Simulation summary

| Crystal | Symmetry | Case | Method | Remark | Result |
|---|---|---|---|---|---|
| SrRuO$_{3}$/t-PbTiO$_{3}$ (P4mm)/SrRuO$_{3}$ (001) junction with RuO$_{2}$-terminated electrodes at zero bias (short circuit) | - | 17 cation planes thick, ending in PbO, cubic perovskite SrRuO3 strained to fit the film, abrupt single-domain model, with Sr in place of all the outermost cations at its top interface | r2SCAN+rVV10 | not checked against measurements; carriers spilled into the film in r2SCAN+rVV10, so barriers and fields reflect a pinned band edge, not the interface; sensitive to spin; a band edge is near the Fermi level in r2SCAN+rVV10, so carriers may spill into the film | difference in average electron barrier height of the two interfaces (polarization up minus down) -0.49 eV |
| manganese impurity at the CSL Σ7 (21-30)[0001] symmetric tilt boundary in close-packed hexagonal ruthenium | - | one segregated atom for every 0.61 nm² of boundary | r²SCAN | only its sign was checked against measurements; the host has moments that may be an artifact | Rice-Wang change in work of separation per solute atom, solute left in its as-cleaved position (negative if embrittling) -0.29 eV; solute-induced change in work of separation, without solute migration to a more stable surface site -0.08 J m-2 |
| amorphous Si$_{3}$N$_{4}$ functionalized with NH$_{2}$ (4.3/nm²) and NH (4.3/nm²) | - | etch step (*N)SiF3 + HF(g) + NH3(g) → *NH + NH3(g) + SiF4(g) (HF breaking the last Si-N back bond, with NH3 as the proton's relay; once the site has reacted with 2 HF; the site also has a dative bond to *NH2), target Si starting with three Si–F bonds (1.61, 1.61, 1.63 Å) and two Si–N bonds (1.73, 2.15 Å), 1.73 Å bond severed, in-plane cell area 1.16 nm² | RPBE//r2SCAN+rVV10 | not checked against measurements; its edge-sharing tetrahedra may be unusually reactive; one patch of a glass that a learned potential made; one site of one small amorphous model; the surface is metastable, as it has a lower form | net energy change from isolated reactants to isolated products -1.10 eV |
| bare Mo(110) surface | - | intact adsorbed Si(nPr)Cl3, 0.89 nm⁻² coverage | r2SCAN on r2SCAN+rVV10 geometries | at best metastable, as a reacted form is lower | work function with the adsorbate present 3.81 eV |
| single hydrogen atom at an oxygen vacancy site in amorphous In-Ga-Zn oxide, cation ratio In:Ga:Zn = 1:3:2 | - | site mean | HSE06 (relaxed in HSE06) | a learned potential made the glass; not checked against measurements; the RPA puts such levels lower in energy; some of its traps are shallow in r2SCAN, and may ionise in a larger cell | (-1/+1) defect level below the bottom of the conduction band -0.31 eV; (+1/-1) charge transition level below the conduction band minimum, after any downhill hop in each charge state -0.44 eV |
| gas-phase reaction e + CH$_{2}$F$_{2}$ → CHF$_{2}$ + H⁺ + 2e | - | - | PBE0-D3(BJ)//ωB97X-D3(BJ) | - | 0 K thermochemical threshold energy 17.75 eV |
| interstitial H in amorphous In-Ga-Zn-O with an In:Ga:Zn atomic ratio of 1:1:2 | - | mean over samples, Fermi level at the conduction band minimum, against ½H$_{2}$ | r²SCAN | a learned potential made the glass; not checked against measurements | defect formation energy at the lowest-energy site, q = +1 -1.16 eV; energy of formation at the most favourable site (charge -1, only the hydride included at -1) 0.78 eV |
| half-SH, half-H terminated Ge(100)-(2×1) surface (one of each per dimer, every SH on the same side of the row) | - | etch step (*Ge)2(*GeH)Ge(SH) + HF(g) + HF(g) → (*Ge)2(*GeH)GeF + HF(g) + H2S(g) (HF replacing SH, with a second HF as the proton's relay), at a site where one Ge atom starts bonded to S at 2.26, Ge at 2.45, Ge at 2.46, Ge at 2.50 Å, 1.28 nm² cell | ωB97M-V//r2SCAN+rVV10 | not checked against measurements | total co-adsorption energy of the two molecules in the initial state, negative for binding -0.75 eV; energy of reaction between the separated reactants and the separated products 0.14 eV; reaction energy to the adsorbed products, referenced to the separated reactants, excluding desorption -0.57 eV; E$_{des}$ of both gaseous products 0.71 eV |
| adsorbed SiCl$_{2}$ on bare Rh(111) | - | coverage 1.01 per nm², reacted: split into SiCl (on Rh) and Cl (on Rh), 1 Si-Cl bond opened | vdW-DF2 | the same calculation in r2SCAN+rVV10 missed its lab check; other products may be lower | energy of reactive adsorption from the gas phase, negative for exothermic adsorption -2.85 eV |
| a free-standing (011) film of 16 cation layers cut from monoclinic (P21/c) ZrO2 | - | bare | r2SCAN+rVV10 | this method missed its lab check | deviation of the cation interplanar spacing d_1,2 from its bulk value (planes indexed from the surface, averaged over the two film surfaces) -17.0 %; deviation of the cation interplanar spacing d_2,3 from its bulk value (planes indexed from the surface, averaged over the two film surfaces) 5.8 %; deviation of the cation interplanar spacing d_3,4 from its bulk value (planes indexed from the surface, averaged over the two film surfaces) -2.7 %; deviation of the cation interplanar spacing d_4,5 from its bulk value (planes indexed from the surface, averaged over the two film surfaces) 0.9 %; deviation of the cation interplanar spacing d_5,6 from its bulk value (planes indexed from the surface, averaged over the two film surfaces) -0.6 %; deviation of the cation interplanar spacing d_6,7 from its bulk value (planes indexed from the surface, averaged over the two film surfaces) 0.2 % |
| amorphous Ga-Zn oxide (Ga:Zn = 1:2) | - | Zn atom (bonded to 4 O at 1.93 to 2.18 Å), defect-free, quenched sample 2 | LAK on r2SCAN geometries | such values missed their lab check; a learned potential made the glass | C_Q (e²qQ/h) of ⁶⁷Zn 25.3 MHz |
| x = 1.75 composition of a-SiOₓ modeled by Si$_{40}$O$_{70}$ | - | reaction Si-O + HF → Si-F + H-O of one molecule with one Si-O bond, attack at the Si of one SiO4 unit, 1.62 Å bond taken as typical, leaving O shared by 2 Si with a bridging angle of 135° | PBE0-D3(BJ) on r2SCAN+rVV10 geometries | the glass is a bond-switching model | theoretical band gap E$_{g}$ at Γ of the pristine host (no molecule present) 6.75 eV; theoretical zone-centre energy gap of the cell before the neighbouring molecule reacts 6.75 eV |
| amorphous Al$_{2}$O$_{3}$ with 7.2 OH/nm² | - | reaction OH* + EtSH → SEt* + H2O (EtSH = ethanethiol), surface cell area 1.11 nm² | optB88-vdW//r2SCAN+rVV10 | not checked against measurements; one patch of a glass that a learned potential made; other bonds change too; the slab has a lower form | ΔE$_{r}$ for forming the adsorbed products from the non-interacting reactants -0.09 eV; E(separated products) − E(separated reactants) 0.94 eV; by-product desorption energy 1.03 eV |
| gas-phase dissociative attachment (e + Si(SiH$_{3}$)F → SiH$_{3}$⁻ + SiF) | - | - | PBE0-D3(BJ)//ωB97X-D3(BJ) | not checked against measurements | 0 K thermochemical threshold energy 1.03 eV |
| hydrogenated amorphous silicon carbonitride (SiCN:H) with 39% H (modelled as Si36N22C28H54) | - | reaction Si-C + CH3OH → Si-OCH3 + H-C of one molecule with one Si-C bond, at one 1.96 Å bond picked for a low transition state, with the attacked Si bonded to 1 N and 3 C, and the leaving C to 1 H and 3 Si at angles of 102°, 111° and 121° to the bond | transition-state theory on r2SCAN+rVV10 | not checked against measurements; the glass is a bond-switching model; no tunnelling or back reaction | log10(A/s⁻¹) at 900 °C (ZPE term included in A) 11.8 |
| gaseous AlMe(NiPr2) | - | name: (diisopropylamido)(methyl)aluminium | ωB97M-V//ωB97X-D3(BJ) | - | Al 3p character of the orbital vacated on vertical ionization 38 %; Al 3s character of the orbital vacated on vertical ionization 32 %; C 2p character of the orbital vacated on vertical ionization 12 %; H 1s character of the orbital vacated on vertical ionization 4 %; weight of the vertical-ionisation hole orbital outside the span of the occupied free-atom shells 6 %; RMS radius of the orbital vacated by vertical ionization 1.9 Å |
| aluminum- and gadolinium-doped Pca2_1 Hf$_{0.5}$Zr$_{0.5}$O$_{2}$ with the two dopants on 6.25% and 6.25% of the cation sites respectively and 3.12% of the O sites vacant for charge compensation | - | at zero stress, single quasirandom Hf$_{14}$Zr$_{14}$Al$_{2}$Gd$_{2}$O$_{62}$ supercell without domain walls, tensor axes: 1 long axis, 3 along P (P = 0 in fluorite) | r²SCAN | not checked against measurements; functionals disagree widely | e33 piezoelectric coefficient -1.89 C/m2 |
| Si(100) (bare, buckled dimers, p(2×2)) vs. HfO$_{2}$ (amorphous, 6.7 OH nm⁻²) | - | initial uptake of PCl3 with no inhibitor, 10 Pa precursor partial pressure | transition-state theory on r2SCAN+rVV10 (no better than guessing on published processes) | this method missed its lab check on sticking probabilities; first steps on ideal surfaces, not a film's selectivity; one patch of a glass that a learned potential made; this approach missed its lab check on selectivity; uptake on bare Si may be too high | log10 of the ratio of the uptake rate on bare Si to that on HfO$_{2}$ at 400 °C 2.6; log10 of the ratio of the uptake rate on bare Si to that on HfO$_{2}$ at 600 °C 4.0 |
| Si(001)-(2×1) with all other surface sites capped by Cl | - | reaction SiH3CH3(g) → SiH2CH3* + H* (dissociative adsorption) at the two atoms of one dimer (bare Si and bare Si), 2.36 nm² supercell | rev-vdW-DF2//r2SCAN+rVV10 | not checked against measurements | energy of adsorption before reaction, with negative values for bound states -0.74 eV; energy change on going from the separated reactants to the product -2.29 eV |
| pristine W(110) compared with an amorphous Si$_{3}$N$_{4}$ surface carrying 4.3 NH$_{2}$ and 4.3 NH groups per nm² | - | initial uptake of Mo(C6H6)2 after the inhibitor acetic acid (100 Pa; a full layer wherever it stays), 10 Pa precursor partial pressure | transition-state theory on optB88-vdW//r2SCAN+rVV10 (no better than guessing on published processes) | r2SCAN+rVV10 missed its lab check on sticking probabilities; first steps on ideal surfaces, not a film's selectivity; one patch of a glass that a learned potential made; the slab has a lower form; this approach missed its lab check on selectivity; uptake on Si3N4 is rough; uptake on W(110) is rough | log10 uptake rate on W(110) minus log10 uptake rate on Si$_{3}$N$_{4}$ at 250 °C -9.8; log10 uptake rate on W(110) minus log10 uptake rate on Si$_{3}$N$_{4}$ at 350 °C -8.8 |
| perovskite CaTiO3 with 2 Y for Ti and 1 O vacancy in 8 formula units | - | lowest arrangement found, stress-free, space group P1, pseudocubic axes a ≤ b ≤ c | PBEsol on r2SCAN+rVV10 geometries | not checked against measurements | average BEC of Ca along a 2.45 e; ⟨Z*$_{bb}$⟩ of Ca 2.45 e; Born effective charge along c averaged over all Ca ions 2.51 e; average BEC of Y along a 4.31 e; ⟨Z*$_{bb}$⟩ of Y 4.39 e; Born effective charge along c averaged over all Y ions 4.63 e |
| gas-phase reaction Sn(tBu)(NMe2)3 + HF → SnF(NMe2)3 + isobutane | - | - | ωB97M-V//PBE0-D3(BJ) | not checked against measurements | heat of reaction at 298 K (ΔH, negative if exothermic) -91.2 kJ/mol; Gibbs energy change on reaction at 298 K and 1 bar -102 kJ/mol; Gibbs energy change on reaction at 500 K and 1 bar -110 kJ/mol; Gibbs energy change on reaction at 700 K and 1 bar -117 kJ/mol |
| tungsten(VI) oxide | P2$_{1}$/c | substitutional Ru impurity at the W site ($\mathrm{Ru_{W}}$), μ$_{i}$ = μ$_{i}$(pure element) for every species | HSE06 | a hybrid suits this metal reservoir poorly; not checked against measurements | defect formation energy with E$_{F}$ halfway between the VBM and CBM 6.62 eV; preferred defect charge q with the electron chemical potential at mid-gap -1 e; energy of formation for net charge +2 with the electron chemical potential at the VBM 5.17 eV; energy of formation for net charge +1 with the electron chemical potential at the VBM 5.89 eV; energy of formation for net charge 0 with the electron chemical potential at the VBM 6.84 eV; energy of formation for net charge -1 with the electron chemical potential at the VBM 8.18 eV |
| AlN(0001) slab in which three of every four top aluminum atoms carry NH$_{2}$ and the fourth carries NH$_{3}$ | - | tricarbonyl(1,3-cyclohexadiene)ruthenium adsorbed, surface cell area 1.00 nm² | transition-state theory on r2SCAN+rVV10 | not checked against measurements; the polar slab has an unscreened field | Arrhenius parameter E$_{a}$ of molecular desorption at 250 °C 0.52 eV; log10 A (s⁻¹), molecular desorption, 250 °C 17.7; log10 of the molecular desorption rate constant in s⁻¹ at 150 °C 11.5; log10 of the molecular desorption rate constant in s⁻¹ at 250 °C 12.7 |
| (1,5-cyclooctadiene)(ethylcyclopentadienyl)iridium adsorbed on bare Ir(111) | - | coverage 0.63 × 10¹⁴ cm⁻², molecular state | rev-vdW-DF2 | the same calculation in r2SCAN+rVV10 missed its lab check | adsorbate binding energy E$_{b}$ (more negative = stronger binding) -1.25 eV |
| clean anatase TiO$_{2}$(101) | - | etch step HF(g) → F (on 1 Ti) + H (on 1 O) (HF splitting its H-F bond, starting over Ti and O), 1.16 nm² supercell | transition-state theory on ωB97M-V//r2SCAN+rVV10 | not checked against measurements | log10 of the rate per vacant site in s⁻¹ for barrier crossing from the gas phase, 1 Torr and 600 °C 4.9; log10 of the surface reaction rate constant in s⁻¹ at 25 °C, from the adsorbed state 9.6; log10 of the surface reaction rate constant in s⁻¹ at 250 °C, from the adsorbed state 10.7; log10 of the surface reaction rate constant in s⁻¹ at 600 °C, from the adsorbed state 11.4 |
| the reaction Al(CH2CHCH2)* → Al* + CH2CHCH2* on Al/Rh-terminated RhAl(110) | - | - | optB88-vdW//rev-vdW-DF2 | this method puts whole depositions too far uphill | ΔE$_{r}$ (each adsorbed species calculated separately) 0.08 eV |
| zinc-blende gallium(III) phosphide | - | Ta in an interstitial position ($\mathrm{Ta_{i}}$), μ$_{i}$ = μ$_{i}$(pure element) for every species | HSE06 | a lower state may be missing; a hybrid suits this metal reservoir poorly; not checked against measurements | defect formation energy with E$_{F}$ halfway between the VBM and CBM 4.21 eV; preferred defect charge q with the electron chemical potential at mid-gap 1 e; energy of formation for net charge +2 with the electron chemical potential at the VBM 2.07 eV; energy of formation for net charge +1 with the electron chemical potential at the VBM 3.08 eV; energy of formation for net charge 0 with the electron chemical potential at the VBM 4.56 eV; energy of formation for net charge -1 with the electron chemical potential at the VBM 6.50 eV |
| InGaZnO$_{4}$ (amorphous, low density, 5.24 g/cm³) | - | O atom (bonded to 1 In, 1 Ga and 1 Zn at 1.82 to 2.09 Å) (the lower in coupling of 2 such), defect-free, melt-quenched sample 5 | r²SCAN | such values missed their lab check; a learned potential made the glass | C_Q(¹⁷O) 4.47 MHz; quadrupole asymmetry parameter η 0.45 |
| amorphous InGaZn$_{4}$O$_{7}$ capped with amorphous HfO$_{2}$ | - | O atom (bonded to 3 Zn at 1.95 to 2.13 Å and 1 In at 2.18 Å; 5.5 Å into the amorphous InGaZn4O7 from the interface) in a stack | HSE06 ΔSCF | atoms' shifts narrowly missed their lab check; one small model of the interface | core-level shift (CLS) of O 1s from its mean binding energy at interior sites of the amorphous InGaZn$_{4}$O$_{7}$ 0.04 eV |
| the aqueous cleavage of the Si-N bond of Si(OH)3-NHSiH3 (a cluster model of silicon nitride) by HF2⁻ | - | 3 further explicit waters, etchant at 1 mol/L, associative path | LC-ωPBE-D3(BJ)/SMD//B3LYP-D4 | this method missed its lab check | ΔG$_{PC}$ relative to isolated reactants (T = 25 °C) -28.5 kJ/mol |
| (010) surface of YF$_{3}$ | - | reaction Y* + 3 F* + HI(g) → Y vacancy + YF2I(g) + HF(g) at a top Y atom (originally bonded to 8 F), 1.66 nm² supercell | HSE06-D3(BJ)//r2SCAN+rVV10 | r2SCAN+rVV10 missed its lab check on which materials etch | overall reaction energy, normalized per atom removed 5.89 eV |